First-principles data

cubic Ta2ZnN4 (space group Fd-3m, #227) | the Wannier-Mott model (on r2SCAN's masses and permittivity) (remark: by the Wannier-Mott model) | theoretical binding energy of the exciton that the optical gap counts 0.02 eV
orthorhombic Ba3SiI2 (space group Fddd, #70) | the Wannier-Mott model (on r2SCAN's masses and permittivity) (remark: by the Wannier-Mott model) | theoretical binding energy of the exciton that the optical gap counts 0.08 eV
cubic SnBaO3 (space group Pm-3m, #221) | the Wannier-Mott model (on r2SCAN's masses and permittivity) (remark: by the Wannier-Mott model) | theoretical binding energy of the exciton that the optical gap counts 0.11 eV
orthorhombic InZnAgTe3 (space group C222, #21) | the Wannier-Mott model (on r2SCAN's masses and permittivity) (remark: by the Wannier-Mott model) | theoretical binding energy of the exciton that the optical gap counts 0.01 eV